Simulation summary

YPtGa3 (I-4m2), V_Pt^0 center, 25 atoms per supercell | GGA-PBEsol | density of states within about 0.4 eV of the Fermi level 0.399 states/eV per atom
4H-silicon carbide(10-10) slab, H-passivated thin film, t = 10.7 Å | PBE+D3 (remark: doubtful: it includes the strain energy of another functional's geometry) | surface energy relative to the bulk and H2 molecules 0.054 J/m²
RuIrGe2 (Pmn21) | GGA-PBEsol | volume 14.7 Å³/atom
HfWN2 (P-6m2), neutral N interstitial, 36-atom cell, from the pure elements | GGA-PBE | formation energy 3.07 eV
Fe2Ni3 (Immm) | MACE-MPA-0 (machine-learned potential) | formation energy -0.05 eV/atom
Sr2ZrTiO6 (I4/m), (100) surface, 8.4 Å film | GGA-PBE | ionization energy 6.01 eV
Ni (nickel), (11-20) surface slab, thickness of about 8 Å, with substitution of the outermost Ni by Pd | GGA-PBE | mean distance to the nearest neighbour 2.458 Å | height between the outermost atoms 6.685 Å | distance from a replaced site to the nearest atom of the rest of the film 2.520 Å
hexagonal lanthanum oxide (P-3m1), As_O center (4-fold site), 1 of 18 replaced | MACE-MPA-0+D3(BJ) (machine-learned potential) | substitution energy 6.84 eV
LaNi2Ge2 (I4/mmm) | LDA (remark: doubtful: it includes the strain energy of another functional's geometry) | formation energy -0.74 eV/atom
hcp silver(0001) slab, 7.1 Å thick | PET-OMAD-S (machine-learned potential) | surface energy 0.98 J/m2; vs experiment: Ag (Fm-3m): mean surface energy 1.14 J/m² (crystal-vapour)
YScAl4N6 (Cm) | GGA-PBE | mean electronic relative permittivity 7.277 | long-wavelength refractive index (mean over directions) 2.698
ZnHgSTe (P3m1), neutral Hg vacancy, 36-atom cell | r²SCAN | calculated widest gap near the Fermi level 0.447 eV | calculated gap between filled and empty levels 0.000 eV